Simulation summary

crystal	space group	functional	remark	result
Pu2KF8	No. 12	r²SCAN	-	elastic stiffness C46 -1.9 GPa
BaSrTaN3	C2/c	r²SCAN	elastically unstable	elastic stiffness C46 -18.4 GPa
LiDyS2	R-3m	r²SCAN	-	elastic stiffness C11 122 GPa; elastic stiffness C12 33.1 GPa; elastic stiffness C13 22.7 GPa; elastic stiffness C33 78.9 GPa; elastic stiffness C44 21.6 GPa; elastic stiffness C14 -6.1 GPa
TaLaSr2N4	No. 31	r²SCAN	-	elastic stiffness C11 125 GPa; elastic stiffness C12 87.5 GPa; elastic stiffness C13 66.6 GPa; elastic stiffness C22 138 GPa; elastic stiffness C23 77.7 GPa; elastic stiffness C33 84.7 GPa
ZrSc2N	No. 71	r²SCAN	elastically unstable	elastic stiffness C44 80.8 GPa; elastic stiffness C55 -9.1 GPa; elastic stiffness C66 78.5 GPa
CuAs	No. 194	r²SCAN	-	elastic stiffness C11 158 GPa; elastic stiffness C12 108 GPa; elastic stiffness C13 75.0 GPa; elastic stiffness C33 191 GPa; elastic stiffness C44 24.5 GPa
Sn2CuLa8	No. 12	r²SCAN	-	elastic stiffness C11 53.7 GPa; elastic stiffness C12 29.4 GPa; elastic stiffness C13 20.5 GPa; elastic stiffness C22 61.9 GPa; elastic stiffness C23 37.6 GPa; elastic stiffness C33 51.1 GPa
C5H6O4S3	No. 15	r²SCAN+rVV10	-	elastic stiffness C11 32.1 GPa; elastic stiffness C12 10.4 GPa; elastic stiffness C13 10.9 GPa; elastic stiffness C22 29.3 GPa; elastic stiffness C23 11.3 GPa; elastic stiffness C33 31.7 GPa
TiPb4O6	No. 9	r²SCAN	-	elastic stiffness C11 56.4 GPa; elastic stiffness C12 11.8 GPa; elastic stiffness C13 32.2 GPa; elastic stiffness C22 51.1 GPa; elastic stiffness C23 19.2 GPa; elastic stiffness C33 70.5 GPa
Al3Cu2FeZrSc2	No. 38	r²SCAN	-	elastic stiffness C44 44.7 GPa; elastic stiffness C55 72.7 GPa; elastic stiffness C66 66.5 GPa
MnV2Se2S2	C2/m	r²SCAN	-	elastic stiffness C11 134 GPa; elastic stiffness C12 31.3 GPa; elastic stiffness C13 38.7 GPa; elastic stiffness C22 147 GPa; elastic stiffness C23 47.9 GPa; elastic stiffness C33 140 GPa
Ni4MnV	No. 12	r²SCAN	-	elastic stiffness C44 78.0 GPa; elastic stiffness C55 76.4 GPa; elastic stiffness C66 107 GPa; elastic stiffness C15 41.1 GPa; elastic stiffness C25 -45.6 GPa; elastic stiffness C35 1.9 GPa
InZn3Y4	No. 166	r²SCAN	-	elastic stiffness C11 123 GPa; elastic stiffness C12 42.0 GPa; elastic stiffness C13 29.7 GPa; elastic stiffness C33 130 GPa; elastic stiffness C44 34.1 GPa; elastic stiffness C14 -13.5 GPa
AlCo6Ge	No. 123	r²SCAN	-	elastic stiffness C11 354 GPa; elastic stiffness C12 76.7 GPa; elastic stiffness C13 159 GPa; elastic stiffness C33 269 GPa; elastic stiffness C44 137 GPa; elastic stiffness C66 55.7 GPa
Ca2RhPtSn4	Amm2	r²SCAN	-	elastic stiffness C11 105 GPa; elastic stiffness C12 83.9 GPa; elastic stiffness C13 41.1 GPa; elastic stiffness C22 141 GPa; elastic stiffness C23 42.1 GPa; elastic stiffness C33 102 GPa
IrMn3Ti4	No. 47	r²SCAN	-	elastic stiffness C11 284 GPa; elastic stiffness C12 84.9 GPa; elastic stiffness C13 82.1 GPa; elastic stiffness C22 272 GPa; elastic stiffness C23 114 GPa; elastic stiffness C33 228 GPa
Sr2ZnZrSe5	Cmc21	r²SCAN+rVV10	-	elastic stiffness C11 111 GPa; elastic stiffness C12 26.9 GPa; elastic stiffness C13 31.7 GPa; elastic stiffness C22 73.0 GPa; elastic stiffness C23 35.1 GPa; elastic stiffness C33 68.6 GPa
IrTaSr	No. 129	r²SCAN	-	elastic stiffness C11 166 GPa; elastic stiffness C12 68.1 GPa; elastic stiffness C13 39.9 GPa; elastic stiffness C33 45.8 GPa; elastic stiffness C44 28.9 GPa; elastic stiffness C66 46.0 GPa
FeCl3	No. 149	r²SCAN+U+rVV10	-	elastic stiffness C11 59.2 GPa; elastic stiffness C12 18.6 GPa; elastic stiffness C13 3.9 GPa; elastic stiffness C33 26.3 GPa; elastic stiffness C44 4.8 GPa; elastic stiffness C15 0.7 GPa
K3Ge(OH)S3·H2O	No. 2	r²SCAN	-	elastic stiffness C44 11.8 GPa; elastic stiffness C55 8.7 GPa; elastic stiffness C66 12.4 GPa; elastic stiffness C14 -3.2 GPa; elastic stiffness C15 0.3 GPa; elastic stiffness C16 3.6 GPa
Sn2InPd4Ca	No. 166	r²SCAN	-	elastic stiffness C11 163 GPa; elastic stiffness C12 89.3 GPa; elastic stiffness C13 73.8 GPa; elastic stiffness C33 78.5 GPa; elastic stiffness C44 24.9 GPa; elastic stiffness C14 -7.2 GPa
In5TlS6	No. 11	r²SCAN+rVV10	-	elastic stiffness C46 0.8 GPa
Mn2Ag2GeS6	No. 12	r²SCAN	-	elastic stiffness C44 10.3 GPa; elastic stiffness C55 18.5 GPa; elastic stiffness C66 37.0 GPa; elastic stiffness C15 -10.3 GPa; elastic stiffness C25 0.5 GPa; elastic stiffness C35 -29.5 GPa
Cu3Si	No. 47	r²SCAN	-	elastic stiffness C11 225 GPa; elastic stiffness C12 132 GPa; elastic stiffness C13 92.4 GPa; elastic stiffness C22 207 GPa; elastic stiffness C23 124 GPa; elastic stiffness C33 290 GPa